First-principles data

At the HSE06+D3(BJ) level, LiH2I (P21/m, #11) shows a theoretical band gap of 5.79 eV.
At the DFT (r2SCAN) level, SrRhHgGa2 (P4/mmm, #123) shows a density of states within about 0.2 eV of the Fermi level of 0.554 states/eV per atom.